Simulation summary

- CuAu-ordered Ga0.5Al0.5As: DFT (r2SCAN) (remark: without LO-TO splitting) ω_max(Γ) 375 cm^-1